DFT results

| crystal | space group | functional | theoretical band gap [eV] | experiment |
|---|---|---|---|---|
| SrZnGaSi5As2 | P-3m1 | r²SCAN | 0.58 | - |
| NaSrLaZn3O6 | P212121 | HSE06 | 3.67 | - |
| tetragonal NaBaCdGaS4 | I-4 | TASK | 3.88 | - |
| tetragonal SrPbSeS | P4/mmm | HSE06 | 1.22 | - |
| LiInTi2O6 | Pmc21 | HSE06 | 4.78 | - |
| cubic Mg3CdS4 | Pm-3m | HSE06 | 1.54 | - |
| orthorhombic La3MnO7 | Cmcm | HSE06 | 0.00 | - |
| orthorhombic Ta5Se8 | Pmma | r²SCAN+rVV10 | 0.00 | - |
| rhombohedral ScBr3 | R-3c | HSE06 | 3.66 | ScBr3 (R-3): optical gap = 3.5 eV (p to d band edge, approximate, optical absorption) |
| zinc-blende GaN | - | HSE06 | 3.00 | band gap = 3.3 eV (cubic) |
| hexagonal RaThHg2Pb2 | P-6m2 | PBEsol | 0.00 | - |
| tetragonal FeGa3As4 | P-4m2 | HSE06 | 1.43 | - |
| tetragonal Ta2Fe4ZnSn | P4/mmm | HSE06 | 0.00 | - |
| orthorhombic SrLa2Ta2O3N4 | Cmc21 | rev-vdW-DF2 | 1.02 | - |
| Al2Ge3O9 | C2/c | HSE06 | 4.40 | - |
| KCdGaSb2 | Pnma | HSE06+D3 | 0.00 | - |